First-principles data

Compound  System  Method  Remark  Result
CH3OH* → CH2OH* + H* on Cp-precovered Mo(321) (2.4 Cp/nm²)  in-plane cell area 1.67 nm²  harmonic transition-state theory on r2SCAN+rVV10//rev-vdW-DF2  the same calculation in rev-vdW-DF2 missed its lab check on clean surfaces' barriers; the layer has a lower arrangement that the search missed  log10 of the rate constant of the forward reaction in s⁻¹ at 200 °C 5.6; log10 of the rate constant of the forward reaction in s⁻¹ at 300 °C 6.7; log10 of the rate constant of the forward reaction in s⁻¹ at 400 °C 7.5; lg(k_rev/s⁻¹) at 300 °C, site-normalised, unit coverages 2.5
the reaction CH3CH(CH3)OH* → CH3CH(CH2)OH* + H* on Rh(111) precovered with 1.9 (Cp) per nm²  1.57 nm² cell  harmonic transition-state theory on optB88-vdW//rev-vdW-DF2  the same calculation in rev-vdW-DF2 missed its lab check on clean surfaces' barriers; may be too fast, as any rise to the separated fragments isn't counted  log10 of the rate constant of the forward reaction in s⁻¹ at 200 °C 5.2; log10 of the rate constant of the forward reaction in s⁻¹ at 300 °C 6.4; log10 of the rate constant of the forward reaction in s⁻¹ at 400 °C 7.3
dissociation of adsorbed CH2CHCH2 into adsorbed CH2CHCH and H on Ir(100)  -  harmonic transition-state theory on r2SCAN+rVV10//rev-vdW-DF2  the same calculation in rev-vdW-DF2 missed its lab check on barriers  log10 of the rate constant of the forward reaction in s⁻¹ at 200 °C 11.8; log10 of the rate constant of the forward reaction in s⁻¹ at 300 °C 12.0; log10 of the rate constant of the forward reaction in s⁻¹ at 400 °C 12.2; lg(k_rev/s⁻¹) at 300 °C, site-normalised, unit coverages 5.8
reaction Ru(hfac)2(CO)2* → Ru(hfac)(CO)2* + hfac* on Ru(0001) precovered with 3.8 NH per nm²  1.59 nm² cell, hfac: hexafluoroacetylacetonate  harmonic transition-state theory on rev-vdW-DF2  this method missed its lab check on clean surfaces' barriers; DFT didn't follow the whole path; may be too fast, as any rise to the separated fragments isn't counted  log10 of the rate constant of the forward reaction in s⁻¹ at 200 °C 7.1; log10 of the rate constant of the forward reaction in s⁻¹ at 300 °C 8.3; log10 of the rate constant of the forward reaction in s⁻¹ at 400 °C 9.2